| Formula | Symmetry | System | Functional | Remark | Result |
|---|---|---|---|---|---|
| chalcopyrite CuGaTe2 | I-42d | Ga on Cu's site | hybrid DFT (HSE06) | further charges may be stable | (+2/0) level relative to the valence band maximum 0.73 eV; (+2/0) level's depth below the conduction band minimum 0.67 eV |
| monoclinic ZrO2 | P21/c | F on O's site next to a vacancy of Zr | PBE0 | the host may rearrange around F_O–v_Zr(0); F_O–v_Zr can rearrange into a lower defect | (0/-3) level relative to the valence band maximum 2.18 eV |
| monoclinic HfO2 | P21/c | S on O's site next to Ti on Hf's site | PBE0 | S_O–Ti_Hf(+6) may not be converged; the host may rearrange around S_O–Ti_Hf(+6) | (+6/+4) level relative to the valence band maximum 1.18 eV |
| Al4GaP5 | Imm2 | Mg incorporated on the Ga sublattice (MgGa) | DD-RSH-CAM | further charges may be stable | (0/-1) level relative to the valence band maximum 0.28 eV; (0/-1) level's depth below the conduction band minimum 2.17 eV |
| Ba3In2P4 | C2/c | antisite Ba on the In sublattice (BaIn) | hybrid DFT (HSE06) | - | (+1/-1) level relative to the valence band maximum 0.70 eV; (+1/-1) level's depth below the conduction band minimum 1.12 eV |
| Ba2MgO7Si2 | C2/c | antisite Mg on the Ba sublattice (MgBa) | r2SCAN with HSE06 band edges | - | (+1/0) level relative to the valence band maximum 1.35 eV; (+1/0) level's depth below the conduction band minimum 4.91 eV; (0/-1) level relative to the valence band maximum 5.66 eV; (0/-1) level's depth below the conduction band minimum 0.60 eV |
| Cd2HgMgSe4 | I-42m | H interstitial defect (H(i)) | hybrid DFT (HSE06) | - | (+1/0) level relative to the valence band maximum 1.59 eV; (+1/0) level's depth below the conduction band minimum 0.01 eV |
| scheelite-type KO4Tc | - | F incorporated on the O sublattice (FO) | r2SCAN with HSE06 band edges | - | (+1/0) level relative to the valence band maximum 3.01 eV; (+1/0) level's depth below the conduction band minimum 1.76 eV |